Calculated properties

| Formula | Symmetry | Functional | Result |
|---|---|---|---|
| monoclinic K4(Se2)(SeH)2 | C2/m, No. 12 | r²SCAN+rVV10 | density of states effective mass for electrons 1.3 m_0; CB effective density of states at room temperature 3.9e+19 per cm³; ΔE to next CB 0.75 eV; valence-band hole effective mass 1.9 m_0; hole DOS mass mdh 2.3 m_0; NV (300 K) 9e+19 per cm³ |
| monoclinic C7H12N4O5 | P21, No. 4 | r²SCAN+rVV10 | density of states effective mass for electrons 24 m_0; CB effective density of states at room temperature 2.9e+21 per cm³; ΔE to next CB 0.00 eV; valence-band hole effective mass 23 m_0; hole DOS mass mdh 20 m_0; NV (300 K) 2.2e+21 per cm³ |
| rhombohedral Rb5CuP2 | R-3m, No. 166 | r²SCAN+rVV10 | density of states effective mass for electrons 0.26 m_0; CB effective density of states at room temperature 3.3e+18 per cm³; ΔE to next CB 1.16 eV; valence-band hole effective mass 1.7 m_0; hole DOS mass mdh 3.7 m_0; NV (300 K) 1.8e+20 per cm³ |
| Ba2B2O5 | P21/c | r2SCAN | density of states effective mass for electrons 0.57 m_0; CB effective density of states at room temperature 1.1e+19 per cm³; ΔE to next CB 0.54 eV; valence-band hole effective mass 10 m_0; hole DOS mass mdh 12 m_0; NV (300 K) 1e+21 per cm³ |
| monoclinic K2TiSb2Se6 | C2/m, No. 12 | r²SCAN+rVV10 | density of states effective mass for electrons 8.6 m_0; CB effective density of states at room temperature 6.3e+20 per cm³; ΔE to next CB 0.02 eV; valence-band hole effective mass 0.23 m_0; hole DOS mass mdh 0.88 m_0; NV (300 K) 2.1e+19 per cm³ |
| trigonal CsMnPuI6 | P312, No. 149 | r²SCAN+U+rVV10 | density of states effective mass for electrons 21 m_0; CB effective density of states at room temperature 2.4e+21 per cm³; spacing of the two lowest conduction bands in the spin channel of the CBM 0.00 eV; hole DOS mass mdh 18 m_0; NV (300 K) 2e+21 per cm³; energy separation to the next valence band of the same spin 0.14 eV |
| orthorhombic Sr3CaMn2Ti2O12 | Cmm2, No. 35 | r²SCAN+U | density of states effective mass for electrons 1.6 m_0; CB effective density of states at room temperature 4.9e+19 per cm³; spacing of the two lowest conduction bands in the spin channel of the CBM 0.00 eV; energy of the opposite-spin conduction band minimum above the CBM 0.02 eV; valence-band hole effective mass 1.8 m_0; hole DOS mass mdh 3.5 m_0 |
| triclinic BaAg2AlF8 | P-1, No. 2 | r2SCAN | density of states effective mass for electrons 5.3 m_0; CB effective density of states at room temperature 3.1e+20 per cm³; spacing of the two lowest conduction bands in the spin channel of the CBM 3.80 eV; energy of the opposite-spin conduction band minimum above the CBM 3.50 eV; valence-band hole effective mass 8.0 m_0; hole DOS mass mdh 6.7 m_0 |
| Li4GdTcO6 | C2 | r2SCAN | density of states effective mass for electrons 14 m_0; CB effective density of states at room temperature 1.3e+21 per cm³; spacing of the two lowest conduction bands in the spin channel of the CBM 0.75 eV; valence-band hole effective mass 11 m_0; hole DOS mass mdh 16 m_0; NV (300 K) 1.6e+21 per cm³ |
| monoclinic C6H12O4 | P2/c, No. 13 | r²SCAN+rVV10 | density of states effective mass for electrons 25 m_0; CB effective density of states at room temperature 3.2e+21 per cm³; ΔE to next CB 0.00 eV; valence-band hole effective mass 18 m_0; hole DOS mass mdh 16 m_0; NV (300 K) 1.7e+21 per cm³ |
| CsK2Sn2Br7 | Imm2 | r²SCAN+rVV10 | density of states effective mass for electrons 1.3 m_0; CB effective density of states at room temperature 3.8e+19 per cm³; ΔE to next CB 0.29 eV; valence-band hole effective mass 0.53 m_0; hole DOS mass mdh 1.3 m_0; NV (300 K) 3.8e+19 per cm³ |
| orthorhombic YB3O6 | Pca21, No. 29 | r2SCAN | density of states effective mass for electrons 4.5 m_0; CB effective density of states at room temperature 2.4e+20 per cm³; ΔE to next CB 0.00 eV; valence-band hole effective mass 5.0 m_0; hole DOS mass mdh 6.4 m_0; NV (300 K) 4.1e+20 per cm³ |
| monoclinic Na3Ce2AgSe6 | C2/m, No. 12 | r²SCAN+rVV10 | density of states effective mass for electrons 27 m_0; CB effective density of states at room temperature 3.5e+21 per cm³; ΔE to next CB 0.00 eV; valence-band hole effective mass 3.6 m_0; hole DOS mass mdh 6.5 m_0; NV (300 K) 4.2e+20 per cm³ |
| orthorhombic IrPSe | Pbca, No. 61 | r2SCAN | density of states effective mass for electrons 1.9 m_0; CB effective density of states at room temperature 6.3e+19 per cm³; ΔE to next CB 0.00 eV; valence-band hole effective mass 0.64 m_0; hole DOS mass mdh 1.1 m_0; NV (300 K) 2.9e+19 per cm³ |
| double perovskite Pb2MgTeO6 | R-3, No. 148 | r2SCAN | density of states effective mass for electrons 0.63 m_0; CB effective density of states at room temperature 1.2e+19 per cm³; ΔE to next CB 3.62 eV; valence-band hole effective mass 1.4 m_0; hole DOS mass mdh 4.6 m_0; NV (300 K) 2.5e+20 per cm³ |
| BaTeO3 | P21/c | r²SCAN+rVV10 | density of states effective mass for electrons 6.7 m_0; CB effective density of states at room temperature 4.4e+20 per cm³; ΔE to next CB 0.08 eV; valence-band hole effective mass 6.2 m_0; hole DOS mass mdh 13 m_0; NV (300 K) 1.2e+21 per cm³ |
| Ra3IrO6 | C2/m | r2SCAN | density of states effective mass for electrons 1.8 m_0; CB effective density of states at room temperature 6.1e+19 per cm³; spacing of the two lowest conduction bands in the spin channel of the CBM 0.24 eV; valence-band hole effective mass 3.6 m_0; hole DOS mass mdh 5.1 m_0; NV (300 K) 2.9e+20 per cm³ |
| CdAl2SeS3 | P1 | r2SCAN | density of states effective mass for electrons 0.28 m_0; CB effective density of states at room temperature 3.6e+18 per cm³; ΔE to next CB 0.63 eV; valence-band hole effective mass 2.3 m_0; hole DOS mass mdh 4.1 m_0; NV (300 K) 2.1e+20 per cm³ |
| monoclinic Ba2MgF6 | P21/c, No. 14 | r2SCAN | density of states effective mass for electrons 0.53 m_0; CB effective density of states at room temperature 9.8e+18 per cm³; ΔE to next CB 1.03 eV; valence-band hole effective mass 15 m_0; hole DOS mass mdh 25 m_0; NV (300 K) 3.1e+21 per cm³ |
| monoclinic KLiMgBr4 | P21/m, No. 11 | r²SCAN+rVV10 | density of states effective mass for electrons 0.36 m_0; CB effective density of states at room temperature 5.5e+18 per cm³; ΔE to next CB 1.20 eV; valence-band hole effective mass 1.6 m_0; hole DOS mass mdh 3.1 m_0; NV (300 K) 1.4e+20 per cm³ |
| triclinic C25H32N2O7 | P1, No. 1 | r²SCAN+rVV10 | density of states effective mass for electrons 17 m_0; CB effective density of states at room temperature 1.8e+21 per cm³; ΔE to next CB 0.17 eV; hole DOS mass mdh 17 m_0; NV (300 K) 1.8e+21 per cm³; energy separation between the two highest valence bands 0.11 eV |
| monoclinic C13H11F6N4P | P21/m, No. 11 | r²SCAN+rVV10 | density of states effective mass for electrons 18 m_0; CB effective density of states at room temperature 1.9e+21 per cm³; ΔE to next CB 0.00 eV; valence-band hole effective mass 3.2 m_0; hole DOS mass mdh 5.7 m_0; NV (300 K) 3.4e+20 per cm³ |
| rhombohedral Rb3Ce3HfS8 | R-3m, No. 166 | r²SCAN+rVV10 | density of states effective mass for electrons 0.59 m_0; CB effective density of states at room temperature 1.1e+19 per cm³; spacing of the two lowest conduction bands in the spin channel of the CBM 0.30 eV; energy of the opposite-spin conduction band minimum above the CBM 0.04 eV; hole DOS mass mdh 17 m_0; NV (300 K) 1.8e+21 per cm³ |
| monoclinic Cs2CdNp2S6 | C2/m, No. 12 | r²SCAN+rVV10 | density of states effective mass for electrons 9.6 m_0; CB effective density of states at room temperature 7.5e+20 per cm³; spacing of the two lowest conduction bands in the spin channel of the CBM 0.02 eV; valence-band hole effective mass 13 m_0; hole DOS mass mdh 13 m_0; NV (300 K) 1.2e+21 per cm³ |